According to DFT-HSE06, ordered Ga0.5Al0.5As0.5Sb0.5 [#156] has a calculated E_LUMO − E_HOMO of 0.454 eV.
At the rev-vdW-DF2 level, Pt(W) in 2H-tungsten(IV) selenide (dopant: Pt, 12.5%) shows a calculated E_LUMO − E_HOMO of 0.154 eV.
At the DFT-PBEsol level, Vac(Sn)⁰ (next to 2 Ge and 2 Si) in Sn3GeSi2 [#119] (30-atom simulation cell) shows a calculated E_LUMO − E_HOMO of 0.000 eV.
At the DFT-r2SCAN level, Na2RaAs2 [#139] shows a calculated E_LUMO − E_HOMO of 0.063 eV.
At the evGW@r2SCAN level, Mo(Ta) in B-tantalum(V) oxide (dopant: Mo, 25%) shows a calculated E_LUMO − E_HOMO of 2.071 eV.
According to DFT-PBEsol, Sb(N) (site 6 of 8) in YScN2 [#25] (1 in every 16 substituted) has a calculated E_LUMO − E_HOMO of 0.000 eV.
At the TM level, Al2B6N5P3 [P3m1] shows a calculated E_LUMO − E_HOMO of 0.139 eV.
At the SCAN0 level, Ir(Cd) in Cu2CdSnTe4 [#121] (1 in every 4 substituted) (remark: doubtful: the moment doesn't fit the electron count, so bands are partly filled on this k-mesh) shows a calculated E_LUMO − E_HOMO of 0.000 eV, a net spin magnetization integrated over the cell of 0.750 μ_B and a largest local spin magnetic moment μ_spin of 0.496 μ_B.
At the DFT-PBEsol level, a neutral P-on-Al antisite (site 1 of 6) in Al3NP2 [P3m1] (48-atom cell) shows a calculated E_LUMO − E_HOMO of 0.000 eV.
At the rVV10 level, Vac(Mo)⁰ (site 4 of 4) in ordered MoS1.5Te0.5 [#25] (24-atom simulation cell) (remark: doubtful: the moment doesn't fit the electron count, so bands are partly filled on this k-mesh) shows a calculated E_LUMO − E_HOMO of 0.000 eV.
At the revTPSS level, Cd4Hg2Se5Te [#8] shows a calculated E_LUMO − E_HOMO of 0.073 eV.
According to DFT-r2SCAN, Mn(Si) in HfPtSi [#62] (1 in every 8 substituted) (remark: doubtful: the moment doesn't fit the electron count, so bands are partly filled on this k-mesh) has a calculated E_LUMO − E_HOMO of 0.000 eV.
According to DFT (LDA), In(As)⁰ (next to 2 Al and 2 In) in ordered In0.75Al0.25As [#115] (32-atom simulation cell) has a calculated E_LUMO − E_HOMO of 0.000 eV.
According to rVV10, a neutral In vacancy (site 3 of 6) in In6Ga2Te3Se5 [P3m1] (48-atom cell) (remark: doubtful: the moment doesn't fit the electron count, so bands are partly filled on this k-mesh) has a calculated E_LUMO − E_HOMO of 0.000 eV.
According to DFT-PBEsol, a neutral Si vacancy (site 4 of 7) in Sn5Si7 [Pmm2] (24-atom cell) has a calculated E_LUMO − E_HOMO of 0.000 eV.
According to DFT-r2SCAN, Vac(Te)⁰ (site 1 of 5) in Cd2Hg4STe5 [#156] (36-atom simulation cell) has a calculated E_LUMO − E_HOMO of 0.000 eV.
At the DFT-r2SCAN level, In6N3PAs2 [#8] shows a calculated E_LUMO − E_HOMO of 0.000 eV.
According to DFT-HSE06, K(i)⁰ in ordered Rb0.5K0.5SnBi [#156] (24-atom simulation cell) has a calculated E_LUMO − E_HOMO of 0.000 eV.
At the AK13 level, Sn(Fe) in ε-iron monosilicide (dopant: Sn, 6.25%) (remark: doubtful: the moment doesn't fit the electron count, so bands are partly filled on this k-mesh) shows a calculated E_LUMO − E_HOMO of 0.000 eV.
At the vdW-DF2 level, a neutral Cu-on-Li antisite in LiSr2CuO4 [P4/mmm] (32-atom cell) shows a calculated E_LUMO − E_HOMO of 0.000 eV.
At the DFT-PBEsol level, ordered Mg0.2Hg0.8S0.2Te0.8 [#44] shows a calculated E_LUMO − E_HOMO of 0.016 eV.
At the AM05 level, Al(Zn) (site 2 of 3) in Mg2Zn5O7 [#166] (dopant: Al, 20%) shows a calculated E_LUMO − E_HOMO of 0.000 eV.
At the DFT-HSE06 level, Sn(P) (site 4 of 5) in In4Al2NP5 [#6] (1 in every 10 substituted) shows a calculated E_LUMO − E_HOMO of 0.000 eV.
At the DFT-PBEsol level, P(Te) (next to 3 Cd and 1 Hg) in Cd2HgTe3 [#156] (1 in every 12 substituted) shows a calculated E_LUMO − E_HOMO of 0.000 eV.
At the DFT-r2SCAN level, Zn(In) (site 1 of 8) in ordered InP0.25As0.375Sb0.375 [#8] (1 in every 24 substituted) shows a calculated E_LUMO − E_HOMO of 0.000 eV.
According to DFT-PBEsol, Ga4NP3 [#160] has a calculated E_LUMO − E_HOMO of 0.000 eV.
According to DFT-PBEsol, Rh(Ge) in β-germanium(IV) nitride (1 in every 18 substituted) has a calculated E_LUMO − E_HOMO of 0.216 eV.
At the r2SCAN-L level, a neutral W vacancy in WMoS3Se [Imm2] (24-atom cell) shows a calculated E_LUMO − E_HOMO of 0.021 eV.
According to r2SCAN+D3(BJ), S(As)⁰ in ScAsS [#129] (48-atom simulation cell) has a calculated E_LUMO − E_HOMO of 0.000 eV.
According to DFT-HSE06, Se(S)⁰ (site 1 of 6) in Cd4Hg3S6Se [#160] (42-atom simulation cell) has a calculated E_LUMO − E_HOMO of 0.661 eV.
According to DFT-HSE06, N(O) in Rb2IrO2F4 [#12] (1 in every 8 substituted) has a calculated E_LUMO − E_HOMO of 1.756 eV, a net spin magnetization integrated over the cell of 3 μ_B and a largest local spin magnetic moment μ_spin of 0.452 μ_B.
According to M08-SO, Pd(Si) (site 1 of 2) in keatite (silicon dioxide) (1 in every 12 substituted) has a calculated E_LUMO − E_HOMO of 5.458 eV, a net spin magnetization integrated over the cell of 2 μ_B and a largest local spin magnetic moment μ_spin of 0.821 μ_B.